[transition-state theory on rev-vdW-DF2//r2SCAN+rVV10] amorphous SiO2 with 4.1 OH per nm², reaction O-[C5H13O2Si]* + HfI4 → O-HfI3* + [C5H13O2Si]I at a full inhibitor layer of trimethoxy(propyl)silane (bound by Si(nPr)(OMe)3 + H* → SiC5H13O2* + CH4O; 2.8 per nm²), 1.45 nm² cell, gas at 10 Pa (remark: not checked against measurements; a higher saddle may lie on the way; an unconfirmed saddle; one patch of a glass that a learned potential made; the separated products may be too high; the slab has a lower form; with estimated vibrations): log10 of the site-normalized net reaction rate in s⁻¹ at 150 °C, with competing channels neglected = -33.2, log10 of the site-normalized net reaction rate in s⁻¹ at 250 °C, with competing channels neglected = -27.1, log10 of the site-normalized net reaction rate in s⁻¹ at 350 °C, with competing channels neglected = -22.9
[transition-state theory on r2SCAN+rVV10] W(110) (clean surface), reaction MoOF4 → MoF4* + O* at a full inhibitor layer of butanethiol (bound by BuSH → C4H9* + S* + ½ H2; 2.7 per nm²), 1.48 nm² cell, gas at 10 Pa (remark: not checked against measurements; an unconfirmed saddle; the inhibitors move aside, over an unknown barrier; the product can fall back, so it assumes a further step that takes 1 s; with estimated vibrations): log10 of the site-normalized net reaction rate in s⁻¹ at 250 °C, with competing channels neglected = -2.3, log10 of the site-normalized net reaction rate in s⁻¹ at 400 °C, with competing channels neglected = -1.6, log10 of the site-normalized net reaction rate in s⁻¹ at 550 °C, with competing channels neglected = -1.2
[transition-state theory on optB88-vdW//r2SCAN+rVV10] Ru(0001) (clean surface), reaction Hf(NEtMe)4 → C12H31HfN4* + H* (by C-H scission; Hf(NEtMe)4 = tetrakis(ethylmethylamido)hafnium) at a full inhibitor layer of aniline (bound by aniline → C6H6N* + ½ H2; 1.9 per nm²), less one molecule per cell,, 1.57 nm² cell, gas at 10 Pa (remark: not checked against measurements; assumes that the H is carried off; with estimated vibrations): log10 of the site-normalized net reaction rate in s⁻¹ at 150 °C, with competing channels neglected = 4.1, log10 of the site-normalized net reaction rate in s⁻¹ at 250 °C, with competing channels neglected = 4.1, log10 of the site-normalized net reaction rate in s⁻¹ at 350 °C, with competing channels neglected = 4.0
[transition-state theory on HSE06-D3(BJ)//r2SCAN+rVV10] a-Si3N4 with 4.3 NH2/nm² and 4.3 NH/nm², reaction [C2H2O2]H* + RuO4 → [C2H2O2]ORuO2(OH)* at a full inhibitor layer of acetic acid (bound by AcOH + NH2* → C2H3O2* + NH3; 4.3 per nm²), less one molecule per cell,, 1.16 nm² cell, gas at 10 Pa (remark: not checked against measurements; its edge-sharing tetrahedra may be unusually reactive; its electronic state is in doubt; one patch of a glass that a learned potential made; the slab has a lower form; with estimated vibrations): log10 of the site-normalized net reaction rate in s⁻¹ at 150 °C, with competing channels neglected = -7.3, log10 of the site-normalized net reaction rate in s⁻¹ at 250 °C, with competing channels neglected = -5.8, log10 of the site-normalized net reaction rate in s⁻¹ at 350 °C, with competing channels neglected = -4.8
[transition-state theory on rev-vdW-DF2//r2SCAN+rVV10] a-Al2O3 with a surface OH coverage of 7.2 per nm², reaction O-H* + Mo(NMe2)4 → O-Mo(NMe2)3* + HNMe2 (Mo(NMe2)4 = tetrakis(dimethylamido)molybdenum) at a full inhibitor layer of aniline (bound by aniline + OH* → C6H6N* + H2O; 4.5 per nm²), 1.11 nm² cell, gas at 10 Pa (remark: not checked against measurements; from a constrained structure, not a true saddle; its electronic state is in doubt; one patch of a glass that a learned potential made; other bonds change too; the final products' energy is unknown; the slab has a lower form; with estimated vibrations): log10 of the site-normalized net reaction rate in s⁻¹ at 150 °C, with competing channels neglected = -134.1, log10 of the site-normalized net reaction rate in s⁻¹ at 250 °C, with competing channels neglected = -109.5, log10 of the site-normalized net reaction rate in s⁻¹ at 350 °C, with competing channels neglected = -92.8
[transition-state theory on optB88-vdW//r2SCAN+rVV10] a-HfO2 with a surface OH coverage of 6.7 per nm², reaction O-H* + Hf(NMe2)4 → O-Hf(NMe2)3* + HNMe2 (Hf(NMe2)4 = tetrakis(dimethylamido)hafnium) at a full inhibitor layer of ethanol (bound by EtOH + OH* → C2H5O* + H2O; 5.9 per nm²), 1.19 nm² cell, gas at 10 Pa (remark: not checked against measurements; a lower path may exist; from a constrained structure, not a true saddle; one patch of a glass that a learned potential made; the final products' energy is unknown; with estimated vibrations): log10 of the site-normalized net reaction rate in s⁻¹ at 150 °C, with competing channels neglected = -45.1, log10 of the site-normalized net reaction rate in s⁻¹ at 250 °C, with competing channels neglected = -37.5, log10 of the site-normalized net reaction rate in s⁻¹ at 350 °C, with competing channels neglected = -32.3